Ti2TcFe in P4/mmm, (112) surface by DFT-r2SCAN => surface energy 2.68 J/m²
LaBi<sub>2</sub>CuO<sub>4</sub>Br<sub>2</sub> in Cccm, orthorhombic, (010) facet by the study of adsorption in HSE06 (starting from r2SCAN's structures) => E<sub>ads</sub> of CO (HSE06) -0.77 eV
Y<sub>2</sub>AgSi<sub>3</sub> in P6/mmm, hexagonal, neutral V<sub>Y</sub> by DFT-r2SCAN => vacancy-induced change in total magnetic moment 0.00 Bohr magnetons
In<sub>2</sub>W<sub>3</sub>Mo<sub>3</sub>S<sub>6</sub> in P-6, hexagonal by r2SCAN+rVV10 => volume 20.1 Å³ per atom